Calculated properties

dissociation of TiClBr3 into TiClBr2 and Br in the gas phase; r2SCAN-D4//ωB97X-D3(BJ) (remark: not checked against measurements); dissociation energy at 0 K 3.52 eV
dissociation of AlH3(PH3) into AlH2(PH3) and H in the gas phase; PBE0-D3(BJ)//ωB97X-D3(BJ) (remark: not checked against measurements); dissociation energy at 0 K 3.35 eV
dissociation of GaFI2 into GaI2 and F in the gas phase; B2GP-PLYP-D3(BJ)//ωB97X-D3(BJ) (remark: not checked against measurements); dissociation energy at 0 K 5.03 eV
the gas-phase dissociation AlHMe2 → AlMe2 + H; CCSD(T)//ωB97X-D3(BJ) (remark: not checked against measurements); dissociation energy at 0 K 3.64 eV
the gas-phase dissociation GaMe2(OiPr) → GaMe2 + OiPr; ωB97M-V//ωB97X-D3(BJ) (remark: not checked against measurements); dissociation energy at 0 K 4.11 eV
the gas-phase dissociation Rh(CO)(NH3) → Rh(CO) + NH3; ωB97M-V//ωB97X-D3(BJ) (remark: not checked against measurements); dissociation energy at 0 K 1.25 eV
vapor-phase Ni(NH2)2 splitting into neutral Ni(NH2) and NH2 fragments; ωB97M-V//ωB97X-D3(BJ) (remark: not checked against measurements); dissociation energy at 0 K 3.29 eV
dissociation of PtO(OH)2 into Pt(OH)2 and O in the gas phase; ωB97M-V//ωB97X-D3(BJ) (remark: not checked against measurements; unsure, as CCSD(T) disagrees; a ground state's spin is unsure); dissociation energy at 0 K 2.81 eV
gas-phase dissociation Si(NH2)(OMe)3 → Si(OMe)3 + NH2; ωB97M-V//ωB97X-D3(BJ) (remark: not checked against measurements); dissociation energy at 0 K 5.01 eV
dissociation of AuF3 into AuF2 and F in the gas phase; B2GP-PLYP-D3(BJ)//ωB97X-D3(BJ) (remark: not checked against measurements; an electronic state is unsure); dissociation energy at 0 K 1.75 eV
gas-phase dissociation BBr3(thf) → BBr2(thf) + Br, thf: tetrahydrofuran; ωB97M-V//ωB97X-D3(BJ) (remark: not checked against measurements); dissociation energy at 0 K 4.20 eV
the gas-phase dissociation Si2H5Cl → Si2H5 + Cl, parent molecule: chlorodisilane; ωB97M-V//ωB97X-D3(BJ) (remark: not checked against measurements); dissociation energy at 0 K 4.58 eV